Simulation summary

clean (100) surface of TiN, reaction C2H5S2* → C2H4 + HS* + S* at a full inhibitor layer of 1,2-ethanedithiol (bound by ethanedithiol → C2H5S2* + ½ H2; 3.4 per nm²), supercell area of 1.78 nm² by transition-state theory on r2SCAN+rVV10 (remark: this method missed its lab check on layers' densities and losses; a structure isn't fully relaxed; the reference surface relaxed to a lower form; with estimated vibrations) → kB T² d ln k_fwd/dT at 250 °C 1.66 eV, decadic logarithm of the prefactor k0 (in s⁻¹) for the forward step at 250 °C 14.6, 250 °C rate constant in the forward direction, as log10(k/s⁻¹) -1.4, log10 of the gross forward rate per site in s⁻¹ at 250 °C, not corrected for the reverse reaction -1.4
bare W(110) surface, reaction C3H9Si* → CH3* + C2H6Si* at a full inhibitor layer of chlorotrimethylsilane (bound by SiMe3Cl → SiC3H9* + Cl*; 2.0 per nm²), supercell area of 1.48 nm² by transition-state theory on optB88-vdW//r2SCAN+rVV10 (remark: r2SCAN+rVV10 missed its lab check on layers' densities and losses; with estimated vibrations) → kB T² d ln k_fwd/dT at 250 °C 0.69 eV, 250 °C rate constant in the forward direction, as log10(k/s⁻¹) 6.5, log10 of the gross forward rate per site in s⁻¹ at 250 °C, not corrected for the reverse reaction 6.5
bare Ru(0001) surface, reaction C7H18NSi* → CH2* + C6H16NSi* at a full inhibitor layer of (diethylamino)trimethylsilane (bound by SiMe3(NEt2) → SiC7H18N* + ½ H2; 1.9 per nm²), supercell area of 1.57 nm² by transition-state theory on rev-vdW-DF2//r2SCAN+rVV10 (remark: r2SCAN+rVV10 missed its lab check on layers' densities and losses; with estimated vibrations) → kB T² d ln k_fwd/dT at 250 °C 0.24 eV, 250 °C rate constant in the forward direction, as log10(k/s⁻¹) 10.6, log10 of the gross forward rate per site in s⁻¹ at 250 °C, not corrected for the reverse reaction 10.6
non-crystalline SiO2 with 4.1 surface OH groups per square nanometer, reaction C10H23OSi* + H* → C10H24OSi at a full inhibitor layer of (dimethylamino)dimethyl(octyl)silane (bound by SiMe2(nOct)(NMe2) + H* → SiC10H23* + C2H7N; 2.8 per nm²), supercell area of 1.45 nm² by transition-state theory on optB88-vdW//r2SCAN+rVV10 (remark: r2SCAN+rVV10 missed its lab check on layers' densities and losses; a higher saddle may lie on the way; an unconfirmed saddle; one patch of a glass that a learned potential made; the slab has a lower form; with estimated vibrations) → kB T² d ln k_fwd/dT at 250 °C 1.65 eV, 250 °C rate constant in the forward direction, as log10(k/s⁻¹) -2.4, log10 of the back-reaction rate constant in s⁻¹ at 250 °C 12.8
model of the native oxide film on cobalt, wurtzite CoO(0001) with bridging OH at a surface density of 5.7 nm⁻², reaction C3H9OSi* + H* → C3H10OSi at a full inhibitor layer of (dimethylamino)trimethylsilane (bound by SiMe3(NMe2) + H* → SiC3H9* + C2H7N; 2.8 per nm²), supercell area of 1.40 nm² by transition-state theory on rev-vdW-DF2//r2SCAN+rVV10 (remark: r2SCAN+rVV10 missed its lab check on layers' densities and losses; the saddle may be that of another motion; this method nearly closes the oxide's gap) → kB T² d ln k_fwd/dT at 250 °C 0.88 eV, 250 °C rate constant in the forward direction, as log10(k/s⁻¹) 5.2, log10 of the back-reaction rate constant in s⁻¹ at 250 °C 12.5
bare Mo(110) surface, reaction C2H5* → C2H4 + H* at a full inhibitor layer of iodoethane (bound by EtI → C2H5* + I*; 2.6 per nm²), supercell area of 1.54 nm² by transition-state theory on optB88-vdW//r2SCAN+rVV10 (remark: r2SCAN+rVV10 missed its lab check on layers' densities and losses) → kB T² d ln k_fwd/dT at 250 °C 0.24 eV, 250 °C rate constant in the forward direction, as log10(k/s⁻¹) 10.9, log10 of the back-reaction rate constant in s⁻¹ at 250 °C 10.6, activation energy from the local Arrhenius slope for gaseous product desorption at 250 °C 0.96 eV, log10[k_des(product) (s⁻¹)] at 250 °C 8.1
non-crystalline HfO2 with 6.7 surface OH groups per square nanometer, reaction FC6H4NH2* → FC6H4NH2 at a full inhibitor layer of FC6H4NH2 (bound by FC6H4NH2 + OH* → C6H5NF* + H2O; 3.3 per nm²), supercell area of 1.19 nm² by transition-state theory on ωB97M-V//r2SCAN+rVV10 (remark: r2SCAN+rVV10 missed its lab check on layers' densities and losses; one patch of a glass that a learned potential made; the saddle may be that of another motion) → kB T² d ln k_fwd/dT at 250 °C 0.45 eV, 250 °C rate constant in the forward direction, as log10(k/s⁻¹) 9.0, log10 of the back-reaction rate constant in s⁻¹ at 250 °C 8.9
bare Pt(111) surface, reaction C5H14NSi* → CH2* + C4H12NSi* at a full inhibitor layer of (dimethylamino)trimethylsilane (bound by SiMe3(NMe2) → SiC5H14N* + ½ H2; 1.8 per nm²), supercell area of 1.67 nm² by transition-state theory on rev-vdW-DF2//r2SCAN+rVV10 (remark: r2SCAN+rVV10 missed its lab check on layers' densities and losses; with estimated vibrations) → kB T² d ln k_fwd/dT at 250 °C 0.68 eV, 250 °C rate constant in the forward direction, as log10(k/s⁻¹) 6.4, log10 of the gross forward rate per site in s⁻¹ at 250 °C, not corrected for the reverse reaction 6.4
bare Ir(111) surface, reaction C4H9S* → C4H8 + SH* at a full inhibitor layer of butanethiol (bound by BuSH → C4H9S* + ½ H2; 5.7 per nm²), supercell area of 1.59 nm² by transition-state theory on r2SCAN+rVV10 (remark: this method missed its lab check on layers' densities and losses; a structure isn't fully relaxed; with estimated vibrations) → kB T² d ln k_fwd/dT at 250 °C 1.51 eV, decadic logarithm of the prefactor k0 (in s⁻¹) for the forward step at 250 °C 13.2, 250 °C rate constant in the forward direction, as log10(k/s⁻¹) -1.4, log10 of the back-reaction rate constant in s⁻¹ at 250 °C 7.1
bare Cu(110) surface, reaction C4H9S* → C4H9* + S* at a full inhibitor layer of butanethiol (bound by BuSH → C4H9S* + ½ H2; 5.6 per nm²), supercell area of 1.08 nm² by transition-state theory on optB88-vdW//r2SCAN+rVV10 (remark: r2SCAN+rVV10 missed its lab check on layers' densities and losses; other bonds change too; with estimated vibrations) → kB T² d ln k_fwd/dT at 250 °C 1.13 eV, 250 °C rate constant in the forward direction, as log10(k/s⁻¹) 2.7, log10 of the gross forward rate per site in s⁻¹ at 250 °C, not corrected for the reverse reaction 2.7